| crystal | case | method | most-stretched Al–Al bond length at 0% strain [Å] | radius of the largest cavity at a strain of 0%, from its centre to the nearest nucleus [Å] | radius of the largest cavity at a strain of 33%, from its centre to the nearest nucleus [Å] | largest lateral relative displacement of neighbouring atom pairs at 33% strain [Å] |
|---|---|---|---|---|---|---|
| fcc Al Σ9 (221)[1-10] symmetric tilt GB | strained perpendicular to the boundary plane at 0 K, in-plane lattice constants frozen, 80-site cell, smallest lateral dimension 5.6 Å, interboundary distance 14 Å, ENCUT 450 eV, strain from the clean-bicrystal length | r²SCAN | 2.84 | 2.2 | 2.7 | 1.6 |